When a neutral nickel-site vacancy in Ni4HfSi2 (space group P42/mnm) (28-atom cell) is calculated with hybrid DFT (HSE06), the density of states within about 0.4 eV of the Fermi level is 0.507 states/eV per atom.

We ran DFT (LDA) on Ni2C (space group I4/mcm) and found that its density of states within about 0.4 eV of the Fermi level is 0.544 states/eV per atom.

We ran hybrid DFT (HSE06) on a neutral aluminum-site vacancy in AlAu3Mn2 (space group P4mm) (24-atom cell) and found that its density of states within about 0.4 eV of the Fermi level is 0.229 states/eV per atom, its spin polarisation near the Fermi level is 5.73 %, its net spin moment of the cell is 35.13 μB and its largest spin moment on one atom is 4.479 μB.

When In2Ir2Sr (space group I4/mmm) is calculated with r²SCAN+SOC, the density of states within about 0.4 eV of the Fermi level is 0.508 states/eV per atom.

We ran HISS on V substituting for Ti in TiWPt2Si4 (space group P4/mmm) (1 in 4) and found that its density of states within about 0.4 eV of the Fermi level is 0.272 states/eV per atom, its spin polarisation near the Fermi level is -15.42 %, its net spin moment of the cell is 4.663 μB and its largest spin moment on one atom is 2.314 μB.

When Ca2MgRuO6 (space group C2/m) is calculated with DFT (PBEsol), the density of states within about 0.4 eV of the Fermi level is 0.373 states/eV per atom, the spin polarisation near the Fermi level is 55.66 % and the largest spin moment on one atom is 1.067 μB.

When Ru4Ca3Ge4 (space group I-43m) is calculated with N12, the density of states within about 0.4 eV of the Fermi level is 0.538 states/eV per atom.

When an iron atom occupying a cobalt lattice site (next to 4 Co, 4 Ru and 4 Ta) in Co3Ru3Ta2 (space group P-4m2) (1 in 12) is calculated with DFT (PBEsol), the density of states within about 0.4 eV of the Fermi level is 1.106 states/eV per atom, the spin polarisation near the Fermi level is 0.03 %, the net spin moment of the cell is 0.804 μB and the largest spin moment on one atom is 1.555 μB.

We ran DFT (r2SCAN) on a neutral yttrium-site vacancy in ZnPt2Y (space group P4/mmm) (32-atom cell) and found that its density of states within about 0.4 eV of the Fermi level is 0.288 states/eV per atom.

When a neutral titanium-site vacancy (site 2 of 2) in MoTiSiC3 (space group P3m1) (48-atom cell) is calculated with DFT (LDA), the density of states within about 0.4 eV of the Fermi level is 0.252 states/eV per atom.

When a germanium atom occupying a tellurium lattice site in 1T-platinum ditelluride (1 in 18) is calculated with r²SCAN+D3(BJ)-ATM, the density of states within about 0.4 eV of the Fermi level is 0.318 states/eV per atom.

When Ca4In2Ga2P3N (space group I4mm) is calculated with DFT (r2SCAN) (remark: doubtful), the density of states within about 0.4 eV of the Fermi level is 0.232 states/eV per atom.

We ran WC on rock-salt titanium monocarbide and found that its density of states within about 0.4 eV of the Fermi level is 0.164 states/eV per atom.

When Ti4La3LiO12 (space group Cm) is calculated with HISS, the density of states within about 0.4 eV of the Fermi level is 0.185 states/eV per atom.

When neutral interstitial palladium in MoZrPdSe6 (space group Cm) (27-atom cell) is calculated with rVV10, the density of states within about 0.4 eV of the Fermi level is 0.378 states/eV per atom.

We ran DFT (r2SCAN) on a neutral lanthanum-site vacancy in In2Ni4LaCa (space group Pmm2) (32-atom cell) and found that its density of states within about 0.4 eV of the Fermi level is 0.765 states/eV per atom.

When a neutral Xe interstitial in LaRu (space group P63/mmc) (32-atom cell) is calculated with DFT (r2SCAN) (remark: doubtful), the density of states within about 0.4 eV of the Fermi level is 0.601 states/eV per atom.

We ran HSEsol on CoV (space group Pm-3m) and found that its density of states within about 0.4 eV of the Fermi level is 0.285 states/eV per atom, its spin polarisation near the Fermi level is 61.80 % and its largest spin moment on one atom is 1.809 μB.

We ran DFT (LDA) on Ni7Pd (space group P4/mmm) and found that its density of states within about 0.4 eV of the Fermi level is 1.567 states/eV per atom, its spin polarisation near the Fermi level is -59.12 % and its largest spin moment on one atom is 0.682 μB.

When a bismuth atom occupying a tin lattice site in SnFe2ScO6 (space group R3) (1 in 4) is calculated with hybrid DFT (HSE06), the density of states within about 0.4 eV of the Fermi level is 0.012 states/eV per atom and the largest spin moment on one atom is 4.119 μB.

We ran TM on Ca2Pd3AuAl4 (space group P-4m2) and found that its density of states within about 0.4 eV of the Fermi level is 0.497 states/eV per atom.

When a tellurium atom occupying a nickel lattice site in nickel aluminum oxide (space group I41/amd) (1 in 4) is calculated with TM, the density of states within about 0.4 eV of the Fermi level is 0.150 states/eV per atom, the spin polarisation near the Fermi level is -47.83 %, the net spin moment of the cell is 4.091 μB and the largest spin moment on one atom is 1.417 μB.

When Lu substituting for Bi in La2BiO2 (space group I4/mmm) (1 in 5) is calculated with DFT (PBEsol) (remark: doubtful: a missing or small moment may come from starting with too little spin, or none), the density of states within about 0.4 eV of the Fermi level is 0.220 states/eV per atom.

We ran DFT (r2SCAN) on a neutral oxygen-site vacancy (2-fold site) in W4VO12 (space group I4/mmm) (34-atom cell) and found that its density of states within about 0.4 eV of the Fermi level is 0.238 states/eV per atom, its spin polarisation near the Fermi level is 1.11 %, its net spin moment of the cell is 2.571 μB and its largest spin moment on one atom is 1.770 μB.

When a neutral Zr vacancy in MgZrAuAg (space group F-43m) (32-atom cell) is calculated with OFR2, the density of states within about 0.4 eV of the Fermi level is 0.562 states/eV per atom.

We ran DFT (PBEsol) on a fluorine atom occupying an oxygen lattice site (next to 2 Ru) in RuTaBa2O6 (space group Cmmm) (1 in 18) (remark: doubtful: it relaxed to a cell whose proportions differ from the given one's by over 8%) and found that its density of states within about 0.4 eV of the Fermi level is 0.226 states/eV per atom, its spin polarisation near the Fermi level is -25.45 %, its net spin moment of the cell is 2.001 μB and its largest spin moment on one atom is 0.644 μB.

We ran hybrid DFT (HSE06) on neutral aluminum on the palladium site (12-fold site) in AlPd3 (space group P4/mbm) (32-atom cell) and found that its density of states within about 0.4 eV of the Fermi level is 0.260 states/eV per atom.

When a lutetium atom occupying an ytterbium lattice site in Yb4As3 (space group I-43d) (1 in 16) is calculated with TASK, the density of states within about 0.4 eV of the Fermi level is 0.503 states/eV per atom.

We ran r²SCAN+D3(BJ) on a strontium atom occupying a barium lattice site in Ag4LaCa2Ba (space group R-3m) (1 in 4) and found that its density of states within about 0.4 eV of the Fermi level is 0.667 states/eV per atom.

When neutral hafnium on the copper site (13-fold site) in Cu3Hf5 (space group P4/mmm) (32-atom cell) is calculated with optPBE-vdW, the density of states within about 0.4 eV of the Fermi level is 0.805 states/eV per atom.

When ordered NbW2.5Mo2.5 (space group C2/m) is calculated with DFT (PBEsol), the density of states within about 0.4 eV of the Fermi level is 0.469 states/eV per atom, the shear modulus (Hill average) is 129.1 GPa, the Young's modulus (Hill average) is 336.0 GPa and the Poisson's ratio (Hill average) is 0.301.

When a neutral arsenic-site vacancy in Ag6SrAs2 (space group P4/mmm) (36-atom cell) is calculated with MN15-L, the density of states within about 0.4 eV of the Fermi level is 0.287 states/eV per atom.